1. CsCl-type LuHg, r2SCAN structure: LAK Fermi velocity averaged over the Fermi surface 7.84 ×10⁵ m/s
2. Ru2B3 (P6_3/mmc), r2SCAN structure: r2SCAN + spin-orbit coupling Fermi velocity averaged over the Fermi surface 7.20 ×10⁵ m/s
3. Li2La2Si3 (Cmcm), r2SCAN structure, axes a < c < b: LAK Fermi velocity averaged over the Fermi surface 4.31 ×10⁵ m/s
4. δ-Ga (R-3m), r2SCAN structure: r2SCAN Fermi velocity averaged over the Fermi surface 10.2 ×10⁵ m/s
5. BaSn3 (P63/mmc), r2SCAN structure: r2SCAN Fermi velocity averaged over the Fermi surface 10.2 ×10⁵ m/s
6. Zr5Pd9P7 (Amm2), r2SCAN structure, axes a < c < b: LAK Fermi velocity averaged over the Fermi surface 2.33 ×10⁵ m/s
7. BaNiSn3 (I4mm), r2SCAN structure: HSE06 Fermi velocity averaged over the Fermi surface 8.10 ×10⁵ m/s
8. CaAu2 (Imma), r2SCAN structure, axes a < b < c: r2SCAN Fermi velocity averaged over the Fermi surface 9.15 ×10⁵ m/s
9. Sc5Sn3 (P6_3/mcm), r2SCAN structure: PBEsol Fermi velocity averaged over the Fermi surface 1.93 ×10⁵ m/s
10. YRh2Si (P6_3/mmc), r2SCAN structure: LAK Fermi velocity averaged over the Fermi surface 5.18 ×10⁵ m/s
11. ZrSb2 (zirconium diantimonide) (Pnnm), r2SCAN structure, axes c < a < b: HSE06 Fermi velocity averaged over the Fermi surface 4.65 ×10⁵ m/s
12. NiBi2 (C2/m), r2SCAN structure, axes b < c < a: HSE06 Fermi velocity averaged over the Fermi surface 7.58 ×10⁵ m/s